Simulation summary

Calculations on the etch step (*O)2SiF(OH) + HF(g) + NH3(g) → (*O)SiF2(OH) + *OH + NH3(g) (HF breaking the Si-O back bond, with NH3 as the proton's relay) on α-quartz SiO2(0001) with 9.7 OH per nm², all in geminal Si(OH)2 pairs (surface unit cell of 1.44 nm²) with transition-state theory on rev-vdW-DF2//r2SCAN+rVV10 (remark: r2SCAN+rVV10 missed its lab check on barriers) yield a log10 k_ads→TS (s⁻¹) at 25 °C, adsorbed state as reactant of -8.9, a log10 k_ads→TS (s⁻¹) at 250 °C, adsorbed state as reactant of 0.3 and a log10 k_ads→TS (s⁻¹) at 600 °C, adsorbed state as reactant of 5.3.